DFT results

| crystal | system | functional | remark | ΔE$_{mix}$ vs. isostructural 2D In$_{6}$TeSe$_{3}$S$_{2}$ and 2D Al$_{6}$TeSe$_{3}$S$_{2}$ [meV per atom] |
|---|---|---|---|---|
| Al$_{5}$InTeSe$_{3}$S$_{2}$ | sheet | SevenNet-0 (machine-learned potential) | doubtful: the cell and its end members may not have kept one structure | 0.125 |